Simulation summary

## NH2/H-terminated AlN(10-10) (one NH2 on each top-layer Al, one H on each top-layer N), C atom (in C9H24HfN3; bonded to 3 H and N; one of 3 alike) of the adsorbed product of the step N-H* + Hf(NEtMe)4 → N-Hf(NEtMe)3* + HNEtMe, coverage 1.08 per nm²
HSE06 ΔSCF on r²SCAN+rVV10 geometries results
remark: not checked against measurements; the product may have lower forms
C 1s core-electron binding energy (CEBE) relative to that of C with 3 H and one N as bonded neighbors in the free TEMAH molecule: -1.53 eV

## pristine Ru(0001), C atom (bonded to H, 2 C and Ru; one of 4 alike) of intact adsorbed tricarbonyl(1,3-cyclohexadiene)ruthenium, coverage 0.99 per nm²
r²SCAN ΔSCF on r²SCAN+rVV10 geometries results
remark: not checked against measurements; at best metastable, as a reacted form is lower; a charge-transfer final state, so the main line may lie higher
core-level C 1s binding-energy shift (relative to C bonded to H, 2 C and Ru in gaseous Ru(chd)(CO)3, 1.43, 1.51 and 2.22 Å from its heavy neighbours, after adding the adsorbate-free surface's work function): -1.16 eV
final-state (screening) part of the C 1s shift (relative to C bonded to H, 2 C and Ru in gaseous Ru(chd)(CO)3, 1.43, 1.51 and 2.22 Å from its heavy neighbours, after adding the adsorbate-free surface's work function): -2.02 eV

## bare RuAl(110) surface, C atom (in C14H17Ru; bonded to H, 2 C and Ru; one of 4 alike) of reacted Ru(EtCp)2 (split into C14H17Ru (on Al and Ru) and H (on Ru)), coverage 1.00 per nm²
RPBE ΔSCF on r²SCAN+rVV10 geometries results
remark: not checked against measurements; other products may be lower
shift in carbon 1s binding energy from that of carbon bonded to H, 2 C and Ru in gaseous bis(ethylcyclopentadienyl)ruthenium, 1.43, 1.43 and 2.18 Å from its non-hydrogen neighbors, once the adsorbate-free surface's work function is added: -1.01 eV

## hydroxylated monoclinic HfO2(-111) surface (2.3 terminal OH/nm², 2.3 bridging OH/nm²), C atom (in C8H13HfO; bonded to 3 H and Hf, and to Hf of the surface) of the adsorbed product of the step O-H* + Hf(MeCp)2Me(OMe) → O-Hf(MeCp)Me(OMe)* + MeCpH, coverage 0.76 per nm²
HSE06 ΔSCF on r²SCAN+rVV10 geometries results
remark: not checked against measurements; the product may have lower forms
core-level C 1s binding-energy shift (relative to C bonded to 3 H and Hf in gaseous Hf(MeCp)2Me(OMe)): 0.22 eV